Simulation summary

Compound, System, Functional, Mean bond length from Al to the ligand's phenolic O [Å], Average Al–O_w bond distance [Å], Number of hydrogen bonds accepted from the solute by outer-shell water molecules, Number of H-bonds accepted by the solute from the outer waters
[Al(C₆H₄O₂)(H₂O)₄]⁺ cation in water, "octahedral, singlet, ligand bound by 2 phenolic O; ligand, in any protonation state: catecholate", B3LYP-D4/C-PCM with 12 explicit outer waters, 1.881, 1.932, 8, 4
[Al(C₆H₄O₂)₂(H₂O)₂]⁻(aq), "octahedral, singlet, ligand bound by 4 phenolic O; ligand, in any protonation state: catecholate", B3LYP-D4/C-PCM with 12 explicit outer waters, 1.882, 1.988, 4, 6